Q: What does DFT (r2SCAN) give for substitutional Se on the O site (Se_O) in HfO2 (hafnium(IV) oxide) (Pca21, No. 29) (4a site, nearest neighbours 3 Hf + 1 O, d_avg = 2.21 Å) (remark: this charge state isn't settled)?
A: The nearest-neighbor Se-Hf distance (charge state -1) is 2.46 Å, the Δr(Se) from the lattice site, q = -1 is 0.41 Å, the nearest-neighbor Se-Hf distance (charge state -2) is 2.46 Å, the Δr(Se) from the lattice site, q = -2 is 0.40 Å, the nearest-neighbor Se-Hf distance (charge state -3) is 2.49 Å and the Δr(Se) from the lattice site, q = -3 is 0.44 Å.

Task: estimate the CCSD(T)//PBE0-D3(BJ) result for the gas-phase reaction InMe2(NEtMe) → InHMe2 + MeN=CHMe (remark: not checked against measurements).
Answer: ΔH^‡(298 K), single step 132.5 kJ/mol

Q: What does DFT (r2SCAN) give for S at the Σ17 (530)[001] symmetric tilt grain boundary in bcc Mo (one solute atom per 0.87 nm²) (remark: this method missed its lab check)?
A: The solute segregation energy to the lowest-energy site from a substitutional site in bulk Mo (negative if bound) is -2.52 eV.

Q: What does r2SCAN+rVV10 give for the band of the antisymmetric Si-O stretch of O bonded to two Si (one mode per cell) at the reacting site after the step O-SiH2I* + H2O → O-SiH2(OH)* + HI (earlier: SiH2I2 binds at O-H and loses I as HI) on hydroxylated α-cristobalite SiO2(101) (single silanols, 4.9 OH/nm²) (A_cell = 1.6 nm²) (remark: not checked against measurements; the product may have lower forms)?
A: The IIR per cell (E ⊥ surface) is 270 km/mol.

Task: estimate the scalar-relativistic Hartree-Fock result for a two-atom system of uncharged N and Ir in free space (lowest state found, E(AB) − E(A) − E(B)) (remark: not checked against measurements; lacks spin-orbit coupling, which matters here).
Answer: E_int at R = 1.4 Å 2.256 eV and E_int at R = 1.5 Å 1.067 eV

Task: estimate the DFT (r2SCAN) result for an O atom (bonded to 1 In and 3 Zn; 3.19 Å from the defect) at interstitial H (charge +1; as a hydroxyl; nearest metals Zn at 2.4 Å, Zn at 2.6 Å, Zn at 2.6 Å, In at 2.7 Å and In at 2.8 Å) in a-InZnO (In:Zn = 1:2) (remark: not checked against measurements; a learned potential made the glass; without the cell's charged background, about 0.2 eV higher per unit of positive charge; with the core hole its sign may differ).
Answer: initial-state contribution to the O 1s binding energy shift from the average over O atoms in the defect-free film 0.39 eV and O 1s binding energy shift in the initial-state approximation, relative to the same atom without the defect 0.24 eV

Q: What does r2SCAN+SOC give for Li2AgGe (lithium silver germanide) (R-3m, No. 166) (r2SCAN-relaxed structure)?
A: The vF (Fermi-surface average) is 9.26 ×10⁵ m/s.

Q: What does a collision-limit estimate on PBE0-D3(BJ) give for the gas-phase reaction AlH3(C2H4) → AlH3 + C2H4 (remark: not checked against measurements)?
A: The log10 of the upper limit to the high-pressure-limit rate constant (s⁻¹) at 200 °C is 10.5, the log10 of the upper limit to the high-pressure-limit rate constant (s⁻¹) at 300 °C is 11.5 and the log10 of the upper limit to the high-pressure-limit rate constant (s⁻¹) at 400 °C is 12.1.

Q: What does RPBE ΔSCF on r2SCAN+rVV10 geometries give for a Ga atom (in CH3Ga; bonded to C, and to 4 W of the surface) of reacted GaMe3 (split into CH3Ga (on W) and 2 × CH3 (on W)) on bare W(110) (coverage 0.88 per nm²) (remark: not checked against measurements; other products may be lower)?
A: The core-level Ga 2p3/2 binding-energy shift (relative to Ga bonded to 3 C in gaseous GaMe3, after adding the adsorbate-free surface's work function) is -2.52 eV.

Task: estimate the PBE0-D3(BJ)/SMD//B3LYP-D4 with 12 explicit outer waters result for [PtCl3(OH)3]²⁻(aq) + Cl⁻(aq) + H⁺(aq) ⇌ [PtCl4(OH)2]²⁻(aq) + H2O (remark: not checked against measurements, and ωB97M-V/SMD's mean absolute error on binding constants is 1.8 log units).
Answer: decadic logarithm of Keq at 25 °C 5.3

Q: What does HSE06 at r2SCAN's lattice give for interstitial C next to interstitial O in diamond cubic Si (Fd-3m) (charge +1, Cs symmetry, local vibrational mode: the highest of 4)?
A: The harmonic mode frequency ω (64-site supercell, Brillouin zone sampled at one point) is 1073 1/cm.

Q: What does PBEsol on r2SCAN+rVV10 geometries give for a freestanding (011)-oriented monoclinic Hf0.5Zr0.5O2 (P21/c) thin film with a thickness of 8 cation layers (2 H2O adsorbed on each side of the slab per 38 Å² cell, alternating Hf and Zr cation planes) (remark: the same calculation in r2SCAN+rVV10 missed its lab check)?
A: The surface formation energy (mean of both faces, relative to the crystal and free H2O at 0 K) is 0.16 J/m2 and the ΔE_ads per H2O vs. the bare slab (exothermic if negative) is -1.646 eV.

Task: estimate the r2SCAN on r2SCAN+rVV10 geometries result for one H2O molecule in amorphous SiBCN containing 8 atomic percent hydrogen (modeled as Si28B24N54C8H10) (remark: not checked against measurements; the glass is a bond-switching model; for the intact gas, which may also react with the glass; may be too low, as a cell with no path isn't counted; in some cells what the saddle joins is unconfirmed, or the barrier is only a lower bound for its path, or a lower path may be missing, or the gas only turns or shifts at the saddle).
Answer: energy barrier for permeation from the gas phase to the highest saddle point on the most favourable path through the glass, median across 4 simulation cells 0.46 eV and median Ea for diffusion (highest transition state on the easiest route through the glass vs. the most stable site, n = 4 cells) 1.40 eV

Task: estimate the DFT (r2SCAN) result for an O atom (bonded to 2 In and 2 Zn; 3.27 Å from the defect) at an O vacancy (charge +2; the missing O was bonded to 1 In and 2 Zn; nearest metals Zn at 2.2 Å, In at 2.6 Å, Zn at 2.9 Å, Zn at 3.2 Å and In at 3.2 Å) in amorphous oxide with a metal composition of In:Ga:Zn = 3:1:2 (remark: such values missed their lab check; a learned potential made the glass).
Answer: ¹⁷O quadrupolar coupling constant C_Q 2.04 MHz and electric-field-gradient (EFG) asymmetry η 0.88

Q: What does r2SCAN+rVV10 give for the reaction Cl* + H* → HCl(g) (recombinative desorption) at neighbouring atoms of two dimers in one row (Si-Cl and Si-H) on otherwise clean Si(001) 2×1 surface with one C atom in the nearest equivalent outermost-layer site not bonded to the site (lateral cell area of 2.36 nm²) (remark: a state with two lone dangling bonds may have a lower, spin-polarized form)?
A: The zero-point vibrational energy (ZPVE) correction to the reaction energy for forming the separated products is -0.08 eV.

Task: estimate the rev-vdW-DF2 on r2SCAN+rVV10 geometries result for the reaction B-N + NH3 → B-NH2 + H-N of one molecule with one B-N bond in threefold-coordinated (sp²) amorphous BN (avg. over 3 typical bond sites) (remark: the same calculation in r2SCAN+rVV10 missed its lab check on reaction energies; the glass is a bond-switching model; at some sites the attacked bond doesn't fully break).
Answer: energy of reaction from the separated gas molecule and glass, negative when energetically favored -0.06 eV